V2Ni12P7 (P-6) by PBE => formation energy from the elements -0.55 eV/atom